Compound	Symmetry	Case	Theory	Result	expt.
Mg2MoO4	#91	-	r2SCAN+U	net magnetic moment μ 0.00 μ_B/atom	-
CsLaFe12O20	#196	-	r2SCAN+U	maximum local magnetic moment 3.64 μ_B; saturation magnetic polarisation Js 0.00 T; energetic preference for ferromagnetism over the lowest-lying alternative ordering -301 meV per magnetic atom	-
NiSiSb	P21/c	-	r²SCAN	calculated bandgap energy 0.00 eV	-
Nb2B	#140	-	r²SCAN	net magnetic moment μ 0.00 μ_B/atom	-
Y2Zn2Se5	#20	-	r2SCAN+rVV10	net magnetic moment μ 0.00 μ_B/atom	-
CaLa3Mg5	#187	-	r²SCAN	formation enthalpy -0.09 eV atom⁻¹	-
Ca4SnBi4	Fd-3m	-	r²SCAN	net magnetic moment μ 0.00 μ_B/atom	-
Ba2IrHO3	#71	-	r²SCAN	formation enthalpy -1.85 eV atom⁻¹	-
BaMoO3	#166	-	r²SCAN	elastic shear modulus 65 GPa; elastic modulus (E) 170 GPa	BaMoO3 (cubic perovskite, Pm-3m): shear modulus = 94 GPa
PtInSi2	#11	-	r²SCAN	mean atomic volume 19.0 A^3/atom	-
(H3O)LiSO4	#33	-	r²SCAN	bulk modulus B0 35 GPa	-
Sc2S3 (discandium trisulfide)	#12	(010) surface plane	r2SCAN+rVV10	surface energy γ 0.73 J/m²	-
MnTiO3F	Cc	-	r2SCAN+U	maximum local magnetic moment 3.37 μ_B; saturation magnetic polarisation Js 0.72 T; energetic preference for ferromagnetism over the lowest-lying alternative ordering 3 meV per magnetic atom	-
Bi2S5	P21	-	PET-MAD, harmonic, on a structure that the potential relaxed and DFT didn't	lowest Γ-point optical phonon frequency from a machine-learned potential (negative if imaginary) -29 cm-1; highest Γ-point phonon frequency without LO-TO splitting (machine-learning potential) 458 cm-1; lowest phonon frequency at cell-doubling wavevectors from a machine-learning potential (negative if imaginary) -29 cm-1; largest imaginary phonon frequency from a machine-learning potential (given as negative, 0 if none) -29 cm-1; highest phonon wavenumber calculated with a machine-learning force field 458 cm-1	-
MoOCl3 (molybdenum trichloride oxide)	#113	-	HSE	calculated direct gap Eg^dir 2.43 eV; crystal density 2.56 g/cc; E_compound − E_competing phases -35 meV/atom	MoOCl3 (monoclinic, P21/c): density = 3.151 g/cm³ (single crystal, X-ray density, X-ray diffraction)
(001) Tl3In2O5(OH)5 surface	#31	-	r2SCAN+rVV10	surface energy γ 1.04 J/m²	-